Within HSE06, BaZn2O3 (Immm) is found to have a ρ of 6.574 g/cm³, a mean nearest-neighbour (NN) spacing of 2.136 Å, a unit cell dimension a of 3.517 Å, a b-axis length of 4.323 Å, a length of lattice vector c of 10.50 Å and a ⟨d⟩ from the Zn site to its 5 NNs of 2.082 Å.